Simulation summary

- trigonal ScRh3Sn2 [P-3m1]: r²SCAN absorption cross section per unit volume of a small sphere in water from 400 to 700 nm 13 μm²/μm³, absorption cross section per unit volume of a small sphere in water from 700 to 1350 nm 8.3 μm²/μm³
- tetragonal CaNiCuSi2 [I-4m2]: r²SCAN absorption cross section per unit volume of a small sphere in water from 400 to 700 nm 24 μm²/μm³, absorption cross section per unit volume of a small sphere in water from 700 to 1350 nm 6.6 μm²/μm³
- cubic CoSe2 [Pa-3]: r²SCAN absorption cross section per unit volume of a small sphere in water from 400 to 700 nm 12 μm²/μm³, absorption cross section per unit volume of a small sphere in water from 700 to 1350 nm 6.9 μm²/μm³
- monoclinic RhTi2Se6 [C2/m]: r²SCAN+rVV10 absorption cross section per unit volume of a small sphere in water from 400 to 700 nm 11 μm²/μm³, absorption cross section per unit volume of a small sphere in water from 700 to 1350 nm 4.7 μm²/μm³
- hexagonal YPd2Ga3 [P6/mmm]: r²SCAN absorption cross section per unit volume of a small sphere in water from 400 to 700 nm 21 μm²/μm³, absorption cross section per unit volume of a small sphere in water from 700 to 1350 nm 7.5 μm²/μm³
- orthorhombic LaNiIn [Pnma]: r²SCAN absorption cross section per unit volume of a small sphere in water from 400 to 700 nm 14 μm²/μm³, absorption cross section per unit volume of a small sphere in water from 700 to 1350 nm 4.6 μm²/μm³
- NiIrGe2 [P21/m]: r²SCAN absorption cross section per unit volume of a small sphere in water from 400 to 700 nm 12 μm²/μm³, absorption cross section per unit volume of a small sphere in water from 700 to 1350 nm 4.9 μm²/μm³
- rhombohedral Ba2Mg15Ag2 [R-3m]: r²SCAN absorption cross section per unit volume of a small sphere in water from 400 to 700 nm 15 μm²/μm³, absorption cross section per unit volume of a small sphere in water from 700 to 1350 nm 3.7 μm²/μm³
- Fe3Al [R-3m]: r²SCAN absorption cross section per unit volume of a small sphere in water from 400 to 700 nm 18 μm²/μm³, absorption cross section per unit volume of a small sphere in water from 700 to 1350 nm 4.6 μm²/μm³
- Hf6CuSb2 [P-62m]: r²SCAN absorption cross section per unit volume of a small sphere in water from 400 to 700 nm 14 μm²/μm³, absorption cross section per unit volume of a small sphere in water from 700 to 1350 nm 4.8 μm²/μm³
- trigonal TiTaInC [P-3m1]: r²SCAN absorption cross section per unit volume of a small sphere in water from 400 to 700 nm 12 μm²/μm³, absorption cross section per unit volume of a small sphere in water from 700 to 1350 nm 4.6 μm²/μm³
- hexagonal CaZn3Al2 [P6/mmm]: r²SCAN absorption cross section per unit volume of a small sphere in water from 400 to 700 nm 10 μm²/μm³, absorption cross section per unit volume of a small sphere in water from 700 to 1350 nm 3.3 μm²/μm³
- tetragonal Sr2Au4Sn3Sb [P-4m2]: r²SCAN absorption cross section per unit volume of a small sphere in water from 400 to 700 nm 20 μm²/μm³, absorption cross section per unit volume of a small sphere in water from 700 to 1350 nm 6.6 μm²/μm³
- monoclinic Ca3Cu2Si4 [C2/m]: r²SCAN absorption cross section per unit volume of a small sphere in water from 400 to 700 nm 15 μm²/μm³, absorption cross section per unit volume of a small sphere in water from 700 to 1350 nm 8.2 μm²/μm³
- cubic Zr2MoIr [Fm-3m]: r²SCAN absorption cross section per unit volume of a small sphere in water from 400 to 700 nm 8.8 μm²/μm³, absorption cross section per unit volume of a small sphere in water from 700 to 1350 nm 4.9 μm²/μm³
- orthorhombic Cu6InGe [Pmm2]: r²SCAN absorption cross section per unit volume of a small sphere in water from 400 to 700 nm 20 μm²/μm³, absorption cross section per unit volume of a small sphere in water from 700 to 1350 nm 2.9 μm²/μm³
- orthorhombic Ca3Mg2 [Fdd2]: r²SCAN absorption cross section per unit volume of a small sphere in water from 400 to 700 nm 55 μm²/μm³, absorption cross section per unit volume of a small sphere in water from 700 to 1350 nm 3.1 μm²/μm³
- trigonal Li17Ag3Sn6 [P31m]: r²SCAN absorption cross section per unit volume of a small sphere in water from 400 to 700 nm 17 μm²/μm³, absorption cross section per unit volume of a small sphere in water from 700 to 1350 nm 8.9 μm²/μm³
- RaAl4 [I4/mmm]: r²SCAN absorption cross section per unit volume of a small sphere in water from 400 to 700 nm 9.2 μm²/μm³, absorption cross section per unit volume of a small sphere in water from 700 to 1350 nm 4.4 μm²/μm³
- orthorhombic Sc6Au5Sn [Immm]: r²SCAN absorption cross section per unit volume of a small sphere in water from 400 to 700 nm 19 μm²/μm³, absorption cross section per unit volume of a small sphere in water from 700 to 1350 nm 10 μm²/μm³
- orthorhombic La2Pd5Zn3 [Ibam]: r²SCAN absorption cross section per unit volume of a small sphere in water from 400 to 700 nm 17 μm²/μm³, absorption cross section per unit volume of a small sphere in water from 700 to 1350 nm 5.8 μm²/μm³
- B2 DyAl: r²SCAN absorption cross section per unit volume of a small sphere in water from 400 to 700 nm 12 μm²/μm³, absorption cross section per unit volume of a small sphere in water from 700 to 1350 nm 2.5 μm²/μm³
- orthorhombic Zr2NbPt [Ama2]: r²SCAN absorption cross section per unit volume of a small sphere in water from 400 to 700 nm 13 μm²/μm³, absorption cross section per unit volume of a small sphere in water from 700 to 1350 nm 2.8 μm²/μm³
- La4ON3 [Pm-3m]: r²SCAN absorption cross section per unit volume of a small sphere in water from 400 to 700 nm 10 μm²/μm³, absorption cross section per unit volume of a small sphere in water from 700 to 1350 nm 23 μm²/μm³